Calculated properties

r2SCAN predicts that Zr6Ru5Ir [Immm] has an occupation n_4d per Zr atom of 2.9, a mean energy of the filled zirconium 4d states measured from the Fermi level of -3.21 eV, an occupation n_4d per Ru atom of 7.4, a mean energy of the filled ruthenium 4d states measured from the Fermi level of -2.97 eV, an occupation n_5d per Ir atom of 7.9 and a mean energy of the filled iridium 5d states measured from the Fermi level of -3.79 eV.
r2SCAN predicts that Sr2CaGeO [P4/mmm, tetragonal] has an occupation n_4s per Ge atom of 1.7, a mean energy of the filled germanium 4s states measured from the Fermi level of -7.77 eV, an occupation n_4p per Ge atom of 4.4, a mean energy of the filled germanium 4p states measured from the Fermi level of -1.59 eV, an occupation n_2p per O atom of 5.4 and a mean energy of the filled oxygen 2p states measured from the Fermi level of -5.00 eV.
r2SCAN+rVV10 predicts that Cs3Mg2CdCl9 [P-3m1] has an occupation n_5p per Cs atom of 6.0, a barycentre of the filled part of the Cs 5p band referenced to the valence band edge Ev of -5.64 eV, an occupation n_4d per Cd atom of 10, a barycentre of the filled part of the Cd 4d band referenced to the valence band edge Ev of -6.65 eV, an occupation n_3p per Cl atom of 5.8 and a barycentre of the filled part of the Cl 3p band referenced to the valence band edge Ev of -1.20 eV.
r2SCAN predicts that YbFe2Al10 [Cmcm, orthorhombic] has an occupation n_5d per Yb atom of 2.3, a mean energy of the filled ytterbium 5d states measured from the Fermi level of -3.33 eV, an occupation n_4f per Yb atom of 13.7, a mean energy of the filled ytterbium 4f states measured from the Fermi level of -0.41 eV, an occupation n_3d per Fe atom of 7.1 and a mean energy of the filled iron 3d states measured from the Fermi level of -1.67 eV.
r2SCAN+rVV10 gives BaSr3Pd2 [C2/m, monoclinic] an occupation n_5p per Ba atom of 6.0, a mean energy of the filled barium 5p states measured from the Fermi level of -14.07 eV, an occupation n_4d per Pd atom of 9.7 and a mean energy of the filled palladium 4d states measured from the Fermi level of -2.78 eV.
r2SCAN gives Sr3Nb2O8 [R-3m, rhombohedral] an occupation n_4d per Nb atom of 2.7, a barycentre of the filled part of the Nb 4d band referenced to the valence band edge Ev of -2.62 eV, an occupation n_2p per O atom of 5.0 and a barycentre of the filled part of the O 2p band referenced to the valence band edge Ev of -1.43 eV.
r2SCAN predicts that Eu2(CN2)Br2 [C2/m] has an occupation n_5d per Eu atom of 0.9, a barycentre of the filled part of the Eu 5d band referenced to the valence band edge Ev of -5.65 eV, an occupation n_4f per Eu atom of 7.0, a barycentre of the filled part of the Eu 4f band referenced to the valence band edge Ev of -0.18 eV, an occupation n_2p per C atom of 1.9 and a barycentre of the filled part of the C 2p band referenced to the valence band edge Ev of -7.60 eV.
r2SCAN predicts that CaLaNiZn [Amm2, orthorhombic] has an occupation n_3d per Zn atom of 10 and a mean energy of the filled zinc 3d states measured from the Fermi level of -7.37 eV.